* GaN (wurtzite), Sr content 12.5% and Zr content 12.5% of cation sites, unstressed, disorder represented by a single Ga$_{36}$Sr$_{6}$Zr$_{6}$N$_{48}$ quasirandom cell: DFT (PBEsol) (remark: not checked against measurements) static dielectric constant in the c-plane, strain-clamped 12.67, ε$_{∥}$(0) for E ∥ c at fixed strain 14.34
* wz-Al$_{0.75}$Sc$_{0.25}$N alloyed with P at an anion fraction of 4.17%, unstressed, disorder represented by a single Al$_{36}$Sc$_{12}$P$_{2}$N$_{46}$ quasirandom cell: DFT (PBEsol) static dielectric constant in the c-plane, strain-clamped 10.23, ε$_{∥}$(0) for E ∥ c at fixed strain 13.47
* wurtzite Al0.67Sc0.33N with Y on 8.33% of the cation sites, (0001) film at -3% biaxial strain, one quasi-random Al28Sc16Y4N48 cell: DFT (PBEsol) (remark: not checked against measurements) static dielectric constant in the c-plane, strain-clamped 10.55, ε$_{∥}$(0) for E ∥ c at fixed strain 13.20
* wurtzite-structure Al$_{0.75}$Sc$_{0.25}$N with 16.7% of its cation sites occupied by Ga, (0001) film, -1% biaxial strain, one Al$_{28}$Sc$_{12}$Ga$_{8}$N$_{48}$ SQS: r2SCAN meta-GGA (remark: not checked against measurements) static dielectric constant in the c-plane, strain-clamped 9.24, ε$_{∥}$(0) for E ∥ c at fixed strain 11.52
* wurtzite-structure AlN with 41.7% of its cation sites occupied by Sc, (0001) film, -3% biaxial strain, one Al$_{28}$Sc$_{20}$N$_{48}$ SQS: r2SCAN meta-GGA (remark: not checked against measurements) static dielectric constant in the c-plane, strain-clamped 9.60, ε$_{∥}$(0) for E ∥ c at fixed strain 11.72
* wurtzite-structure GaN with 25% of its cation sites occupied by B, unstressed, disorder represented by a single Ga$_{36}$B$_{12}$N$_{48}$ quasirandom cell: r2SCAN+rVV10 (remark: not checked against measurements) static dielectric constant in the c-plane, strain-clamped 9.98, ε$_{∥}$(0) for E ∥ c at fixed strain 12.12
* wurtzite-type Al$_{0.75}$Sc$_{0.25}$N containing Si at 18.8% of cation sites and charge-balancing cation vacancies at 6.25% of cation sites, unstressed, disorder represented by a single Al$_{24}$Sc$_{12}$Si$_{9}$N$_{48}$ quasirandom cell: DFT (PBEsol) static dielectric constant in the c-plane, strain-clamped 10.02, ε$_{∥}$(0) for E ∥ c at fixed strain 17.03
* wurtzite ZnO with Li on 4.17% of the cation sites and Y on 4.17% of the cation sites, stress-free, one quasi-random Zn44Li2Y2O48 cell: DFT-LDA (remark: not checked against measurements) static dielectric constant in the c-plane, strain-clamped 9.19, ε$_{∥}$(0) for E ∥ c at fixed strain 10.45
* wurtzite AlN with La on 8.33% of the cation sites, (0001) film at +1% biaxial strain, one quasi-random Al44La4N48 cell: DFT-LDA (remark: not checked against measurements) static dielectric constant in the c-plane, strain-clamped 10.01, ε$_{∥}$(0) for E ∥ c at fixed strain 12.09
* GaN (wurtzite, P6_3mc), (0001) thin film under +2% biaxial strain: DFT (PBEsol) (remark: not checked against measurements) static dielectric constant in the c-plane, strain-clamped 10.81, ε$_{∥}$(0) for E ∥ c at fixed strain 11.48
* wurtzite-structure AlN with 16.7% of its cation sites occupied by In, (0001) film, +3% biaxial strain, one Al$_{40}$In$_{8}$N$_{48}$ SQS: r2SCAN+rVV10 (remark: not checked against measurements) static dielectric constant in the c-plane, strain-clamped 9.07, ε$_{∥}$(0) for E ∥ c at fixed strain 10.46
* wurtzite-structure GaN with 33.3% of its cation sites occupied by La, unstressed, disorder represented by a single Ga$_{32}$La$_{16}$N$_{48}$ quasirandom cell: HSE06 hybrid DFT (remark: not checked against measurements) static dielectric constant in the c-plane, strain-clamped 15.66, ε$_{∥}$(0) for E ∥ c at fixed strain 19.13
* GaN (wurtzite), Zn content 16.7% and Nb content 8.33% of cation sites, unstressed, disorder represented by a single Ga$_{36}$Zn$_{8}$Nb$_{4}$N$_{48}$ quasirandom cell: r2SCAN meta-GGA (remark: not checked against measurements) static dielectric constant in the c-plane, strain-clamped 11.00, ε$_{∥}$(0) for E ∥ c at fixed strain 12.45
* wurtzite AlN with Be on 4.17% of the cation sites and Hf on 4.17% of the cation sites, stress-free, one quasi-random Al44Be2Hf2N48 cell: DFT-LDA static dielectric constant in the c-plane, strain-clamped 8.48, ε$_{∥}$(0) for E ∥ c at fixed strain 10.24
* wurtzite Al$_{0.67}$Sc$_{0.33}$N with Ca on 2.08% of the cation sites and O on 2.08% of the anion sites, unstressed, disorder represented by a single Al$_{31}$Sc$_{16}$CaN$_{47}$O quasirandom cell: r2SCAN meta-GGA static dielectric constant in the c-plane, strain-clamped 9.52, ε$_{∥}$(0) for E ∥ c at fixed strain 13.25
* wurtzite AlN with Be on 4.17% of the cation sites and Ge on 4.17% of the cation sites, stress-free, one quasi-random Al44Be2Ge2N48 cell: r2SCAN meta-GGA static dielectric constant in the c-plane, strain-clamped 8.00, ε$_{∥}$(0) for E ∥ c at fixed strain 9.39
* wurtzite Al0.67Sc0.33N with Si on 4.17% of the cation sites and C on 4.17% of the anion sites, stress-free, one quasi-random Al30Sc16Si2C2N46 cell: DFT-LDA static dielectric constant in the c-plane, strain-clamped 10.10, ε$_{∥}$(0) for E ∥ c at fixed strain 14.61
* AlN (wurtzite), Mg content 16.7% and Ti content 16.7% of cation sites, (0001) film, +3% biaxial strain, one Al$_{32}$Mg$_{8}$Ti$_{8}$N$_{48}$ SQS: DFT-LDA (remark: not checked against measurements) static dielectric constant in the c-plane, strain-clamped 10.27, ε$_{∥}$(0) for E ∥ c at fixed strain 15.20
* wurtzite-structure AlN with 16.7% of its cation sites occupied by B, (0001) film, 0% biaxial strain, one Al$_{40}$B$_{8}$N$_{48}$ SQS: DFT (PBEsol) (remark: not checked against measurements) static dielectric constant in the c-plane, strain-clamped 8.98, ε$_{∥}$(0) for E ∥ c at fixed strain 10.50
* wurtzite-structure Al$_{0.67}$Sc$_{0.33}$N with 16.7% of its cation sites occupied by Ga, (0001) film, +3% biaxial strain, one Al$_{24}$Sc$_{16}$Ga$_{8}$N$_{48}$ SQS: DFT-LDA (remark: not checked against measurements) static dielectric constant in the c-plane, strain-clamped 10.65, ε$_{∥}$(0) for E ∥ c at fixed strain 17.74
* Sc-doped wurtzite GaN with Sc on 33.3% of cation sites, confined to alternate (0001) planes, Ga$_{32}$Sc$_{16}$N$_{48}$ supercell, cell shape and volume relaxed to zero stress: DFT-LDA (remark: not checked against measurements) static dielectric constant in the c-plane, strain-clamped 11.22, ε$_{∥}$(0) for E ∥ c at fixed strain 12.66
* wurtzite-type Al$_{0.75}$Sc$_{0.25}$N containing Si at 6.25% of cation sites and charge-balancing cation vacancies at 2.08% of cation sites, (0001) film, -2% biaxial strain, one Al$_{32}$Sc$_{12}$Si$_{3}$N$_{48}$ SQS: DFT-LDA (remark: not checked against measurements) static dielectric constant in the c-plane, strain-clamped 9.47, ε$_{∥}$(0) for E ∥ c at fixed strain 12.03
* GaN (wurtzite), Zn content 25% and Ti content 25% of cation sites, unstressed, disorder represented by a single Ga$_{24}$Zn$_{12}$Ti$_{12}$N$_{48}$ quasirandom cell: DFT-LDA (remark: not checked against measurements) static dielectric constant in the c-plane, strain-clamped 12.51, ε$_{∥}$(0) for E ∥ c at fixed strain 14.38
* wurtzite-structure GaN with 16.7% of its cation sites occupied by La, (0001) film, +1% biaxial strain, one Ga$_{40}$La$_{8}$N$_{48}$ SQS: r2SCAN+rVV10 (remark: not checked against measurements) static dielectric constant in the c-plane, strain-clamped 13.04, ε$_{∥}$(0) for E ∥ c at fixed strain 14.57